* clean α-Al2O3(0001), surface Al atom (bonded to 3 O, and to Cl of the adsorbate; 0.7 Å above the adsorbate-free surface's top heavy atom; one of 2 alike) beside reacted BCl3 (split into BCl2 (on Al and O) and Cl (on Al)), adsorbed at a surface density of 0.73 × 10¹⁴ per cm²: PBEsol ΔSCF on r2SCAN+rVV10 geometries (remark: its lab check passed, but had no case like this; its calibration, in a metal, may not carry over; other products may be lower) Al 2p3/2 core ionization energy (relative to the vacuum level of the surface with no adsorbate, calibrated using one experimental peak) 78.52 eV
* AlN(0001) with its top Al layer fully capped by NH2 and NH3 in a 3:1 ratio, surface Al atom (bonded to 4 N; 1.8 Å below the surface's top heavy atom; one of 12 alike): HSE06 ΔSCF on r2SCAN+rVV10 geometries (remark: its lab check passed, but had no case like this; the slab has an unscreened polarization field; its calibration, in a metal, may not carry over) vacuum-referenced Al 2p3/2 core-level binding energy calibrated against one experimental peak 76.99 eV
* bare RuAl (110) substrate, surface Al atom (bonded to 6 Ru and 3 Al, and to 2 C and Cr of the adsorbate; 0.1 Å below the adsorbate-free surface's top heavy atom; one of 2 alike) beside intact adsorbed Cr(CO)6, adsorbed at a surface density of 1.00 × 10¹⁴ per cm²: PBEsol ΔSCF on r2SCAN+rVV10 geometries (remark: its lab check passed, but had no case like this; its calibration, in a metal, may not carry over; at best metastable, as a reacted form is lower) Al 2p3/2 core-level binding energy (CLBE, Fermi-level reference, aligned to one measured peak) 72.35 eV
* dehydrated amorphous SiO2 surface exposing strained silicon atoms and bearing 1.4 free OH groups per square nanometer, Al atom (in AlCl2; bonded to 2 Cl, and to 2 O of the surface) of reacted AlCl3 (split into AlCl2 (on O) and Cl (on Si)), adsorbed at a surface density of 0.69 × 10¹⁴ per cm²: PBEsol ΔSCF on r2SCAN+rVV10 geometries (remark: its lab check passed, but had no case like this; one small patch, and a learned potential made the glass; the surface is metastable, as it has a lower form; its calibration, in a metal, may not carry over; other products may be lower) Al 2p3/2 core ionization energy (relative to the vacuum level of the surface with no adsorbate, calibrated using one experimental peak) 80.58 eV
* bare NiAl (110) substrate, surface Al atom (bonded to 6 Ni and 4 Al, and to B of the adsorbate; level with the adsorbate-free surface's top heavy atom; one of 2 alike) beside reacted B2H6 (split into B2H5 (on Al and Ni) and H (on Ni)), adsorbed at a surface density of 1.08 × 10¹⁴ per cm²: PBEsol ΔSCF on r2SCAN+rVV10 geometries (remark: its lab check passed, but had no case like this; its calibration, in a metal, may not carry over; other products may be lower) Al 2p3/2 core-level binding energy (CLBE, Fermi-level reference, aligned to one measured peak) 72.72 eV
* bare Mo(110), Al atom (bonded to 4 Mo of the surface) of the adsorbed product of the step AlMe* → Al* + Me* (earlier: AlMe3 monomer dissociates at its bond to Me, then the fragment gives Me to the face), coverage 0.89 per nm²: r2SCAN ΔSCF on r2SCAN+rVV10 geometries (remark: its lab check passed, but had no case like this; its calibration, in a metal, may not carry over; the product may have lower forms) Al 2p3/2 core-level binding energy (CLBE, Fermi-level reference, aligned to one measured peak) 71.71 eV
* bare TiN (100) substrate, Al atom (bonded to 3 C, and to N of the surface) of intact adsorbed AlEt3, adsorbed at a surface density of 0.86 × 10¹⁴ per cm²: PBEsol ΔSCF on r2SCAN+rVV10 geometries (remark: its lab check passed, but had no case like this; its calibration, in a metal, may not carry over; the hole is probably overscreened in this small cell) Al 2p3/2 core-level binding energy (CLBE, Fermi-level reference, aligned to one measured peak) 73.21 eV
* pristine aluminum (111) substrate, surface Al atom (bonded to 2 Al, and to O and Mo of the adsorbate; 2.2 Å above the adsorbate-free surface's top heavy atom) beside the adsorbed product of the step MoO2Cl* → MoO2* + Cl* (earlier: MoO2Cl2 dissociates at its bond to Cl), adsorbed at a surface density of 0.91 × 10¹⁴ per cm²: r2SCAN ΔSCF on r2SCAN+rVV10 geometries (remark: its lab check passed, but had no case like this; the product may have lower forms) Al 2p3/2 core-level binding energy (CLBE, Fermi-level reference, aligned to one measured peak) 72.68 eV, Al 2p3/2 core-level shift with respect to the substrate line 0.03 eV, Al 2p3/2 core-level shift excluding final-state screening, relative to the same line of the substrate -0.14 eV, final-state term of ΔEB(Al 2p3/2) relative to the substrate peak 0.17 eV
* (2×2)-O_hcp/Ru(0001) at θ_O = 0.25, Al atom (bonded to 2 C, and to O and Ru of the surface) of intact adsorbed AlHMe2, adsorbed at a surface density of 0.99 × 10¹⁴ per cm²: PBEsol ΔSCF on r2SCAN+rVV10 geometries (remark: its lab check passed, but had no case like this; partly dissociated, with a bond stretched by over 18%; its calibration, in a metal, may not carry over; at best metastable, as a reacted form is lower) Al 2p3/2 core-level binding energy (CLBE, Fermi-level reference, aligned to one measured peak) 72.55 eV
* Si(100)-(2×1) with every dimer capped by one OH and one H, the OH groups aligned on one side of the row, Al atom (bonded to 3 C, and to O of the surface) of intact adsorbed AlEt3, adsorbed at a surface density of 0.85 × 10¹⁴ per cm²: HSE06 ΔSCF on r2SCAN+rVV10 geometries (remark: its lab check passed, but had no case like this; its calibration, in a metal, may not carry over) Al 2p3/2 core ionization energy (relative to the vacuum level of the surface with no adsorbate, calibrated using one experimental peak) 76.45 eV